Simulation summary

r²SCAN gives Ba₈ZrTi₇O₂₄ in I4mm, No. 107 a ΔEf of -3.43 eV atom⁻¹.

r²SCAN gives La₃₁Pb in Pm3̄m, No. 221 a ΔEf of -0.04 eV atom⁻¹.

PBEsol predicts that Zr₃Al₃C₅ in P6₃/mmc, No. 194 has a ΔEf of -0.59 eV atom⁻¹.

r²SCAN gives Ti₂W in P3̄m1, No. 164 (no spin) a ΔEf of 0.02 eV atom⁻¹.